Simulation summary

With r2SCAN+SOC, we obtain for a freestanding sheet of GeSb<sub>2</sub>Se<sub>2</sub>Te<sub>2</sub> (uniaxial strain of +0.75% parallel to the shortest primitive vector) a calculated minimum direct band gap of 0.401 eV.
With HSE06+D3(BJ), we obtain for a freestanding sheet of Tl<sub>2</sub>AlGaSe<sub>2</sub>Te<sub>2</sub> a calculated minimum direct band gap of 1.532 eV.